Calculated properties

LAK on r²SCAN geometries gives ZnSe (F-43m) with N on 3.12% of the Se sites (6.9×10²⁰ cm⁻³) (periodic array of neutral dopants, at the undoped r2SCAN lattice, no spin-orbit coupling) (remark: not checked against measurements) a band velocity renormalization v/v_undoped at the Fermi surface (corrected for Brillouin-zone folding) of 0.95, an unfolded spectral weight at the Fermi wave vector kF of 95 %, a N character of the band at the Fermi surface of 3.2 % and a pre-doping band weight on the replaced atom at EF of 2.4 %.
r²SCAN+rVV10 + harmonic transition-state theory on rescaled r²SCAN geometries and vibrations predicts that F diffusing interstitially in vanadium (V) [Im-3m] (in 1 bar HF + 1 bar H2, dilute limit assumed, compound phases excluded) (remark: not checked against measurements; run without spin, though r2SCAN would give the crystal moments) has a common logarithm of the permeability coefficient in atoms per metre per second at 100 °C of 5.4, a common logarithm of the permeability coefficient in atoms per metre per second at 400 °C of 10.8 and a common logarithm of the permeability coefficient in atoms per metre per second at 800 °C of 13.4.
finite-field PBEsol gives those unreacted Si-H bonds that were held in place (9 per cell) around the step Si2H6(g) → Si2H5* + H* (at two bonded surface atoms (bare Si and bare Ge)) on otherwise H-covered Si(110) (1.3 nm² cell) (remark: not checked against measurements; the product may have lower forms; each bond is taken as a local mode) a combined infrared band strength of their stretches following the step, for polarisation normal to the surface of 53 km/mol.
r²SCAN gives an O atom (bonded to 2 In and 1 Ga; 3.08 Å from the defect) at an O vacancy holding one H (charge -1; as H on metal; the missing O was bonded to 4 In; nearest metals In at 1.9 Å, In at 2.1 Å, In at 2.4 Å, In at 2.9 Å and Ga at 3.5 Å) in non-crystalline In–Ga–Zn oxide with [In]:[Ga]:[Zn] = 3:2:1 (remark: not checked against measurements; a learned potential made the glass; it may ionize in a larger cell; metals trap two of the electrons, and in HSE06 such forms are almost never as stable as charge +1; without the cell's charged background, about 0.2 eV higher per unit of positive charge; with the core hole its sign may differ) an O 1s XPS binding energy shift (initial-state approximation) referenced to the mean of all O sites in the defect-free film of -0.57 eV and an O 1s binding energy shift without final-state effects, relative to the same atom in the absence of the defect of -0.03 eV.
HSE predicts that F_i-Mg_Si in 4H-silicon carbide (4H polytype, charge +1, spin 1, on the quasi-cubic site of Si, about Cs symmetry, nucleus: Mg with 1 F at 1.78 Å, 4 C at 2.03 to 2.23 Å and 3 Si at 2.55 to 2.58 Å, part of the defect, 2.12 Å from the atom with the most spin) has a ²⁵Mg quadrupolar coupling constant CQ of 5.94 MHz, a quadrupolar asymmetry parameter ηQ of 0.43, a spin density integrated over the atom's Voronoi cell of 0.090 electrons, a s contribution to the site's PAW-sphere spin magnetisation of -0.003 electrons, a l = 1 component of the spin population in the atom's PAW sphere of 0.035 electrons and a d-orbital spin population in the atom's PAW sphere of 0.012 electrons.
r²SCAN molecular dynamics predicts that one impact of a neutral 50 eV Ar atom on freestanding 1L h-BN (incident at 75° from the normal, on a line that passes 1.94 Å from N at the top and 1.56 Å from B at the top, slab at 0 K) (remark: one trajectory, not a mean) has a largest depth attained by Ar along the inward normal from the uppermost host atom (negative above it) of -1.91 angstrom, a closest-approach distance r_min of the projectile to any boron atom of 2.04 angstrom, a closest-approach distance r_min of the projectile to any nitrogen atom of 2.15 angstrom, a maximum recoil energy of any B target atom of 0.43 eV and a maximum recoil energy of any N target atom of 0.93 eV.
r²SCAN predicts that diffusion of the pair of substitutional Mg and a vacancy on Al sites along the (112)[1-10] symmetric tilt grain boundary in θ-CuAl2 (remark: not checked against measurements; the defect's lowest form includes an antisite, and might come apart) has an energy change on moving the defect from bulk CuAl2 to the boundary (negative if energetically favourable) of -0.81 eV.
HSE06 on r²SCAN geometries gives an O atom (bonded to 1 In and 2 Ga; 3.65 Å from the defect) at an O vacancy (charge +2; the missing O was bonded to 3 Ga; nearest metals Ga at 2.2 Å, Ga at 2.6 Å, Ga at 2.6 Å, Ga at 3.1 Å and Ga at 3.2 Å) in a-In-Ga-O (cation ratio In:Ga = 1:2) (remark: such values missed their lab check; a learned potential made the glass; includes a lasting rearrangement of the glass; the sign means little, as η is near 1) a ¹⁷O quadrupole coupling constant (C_Q) of -5.73 MHz.
DD-PBE0 on HSE06 geometries gives Mn_Ga-Li_Ga in gallium nitride (GaN) (charge +1, spin 1/2, about Cs symmetry, nucleus: Ga with 4 N at 1.92 to 2.03 Å, 3.2 Å from the atom with the most spin, mean of 2 alike) (remark: the ground state is unsure; may not be the lowest state of this charge; may be spin-contaminated; the isotropic part lacks core polarization) a gallium-69 contact hyperfine constant of 50.7 MHz and a dipolar hyperfine coupling T(⁶⁹Ga) (A∥ = A_iso + 2T) of 4.12 MHz.
r²SCAN+rVV10 gives ZrCl4 on amorphous Si3N4 (4.3 F and 4.3 NH per nm²) (molecular adsorption, coverage 0.86 nm⁻²) (remark: one small patch, and a learned potential made the glass; the surface is metastable, as it has a lower form) a shortest bond length between an Zr atom of the adsorbate and an N atom of the surface of 2.42 angstrom, a shortest N-H···Cl hydrogen bond length, from surface H to acceptor Cl of 2.39 angstrom and a maximum change in Zr–Cl bond length upon adsorption of 0.050 angstrom.
G0W0@ωB97X-D3(BJ)//ωB97X-D3(BJ) predicts that gaseous ZnCl2(thf) (name: dichloro(tetrahydrofuran)zinc) (remark: not checked against measurements) has an EB of occupied level 14 (numbered from the HOMO, degenerate levels grouped) of 17.6 eV, an EB of occupied level 15 (numbered from the HOMO, degenerate levels grouped) of 17.9 eV, an EB of occupied level 16 (numbered from the HOMO, degenerate levels grouped) of 18.5 eV, an EB of occupied level 17 (numbered from the HOMO, degenerate levels grouped) of 20.6 eV, an EB of occupied level 18 (numbered from the HOMO, degenerate levels grouped) of 21.2 eV and an EB of occupied level 19 (numbered from the HOMO, degenerate levels grouped) of 24.0 eV.
r²SCAN+rVV10 predicts that an m-ZrO2 (-111) slab in vacuum (P21/c, 6 cation layers) (unpassivated, 1 Nb on Zr sites and 1 N on O sites per 44 Å² surface cell, dopants in the subsurface cation layer) (remark: not checked against measurements) has a distance between the closest pair of Nb and N atoms of 2.02 angstrom and an average change in the vectors between bonded atoms far from any dopant of 0.01 angstrom.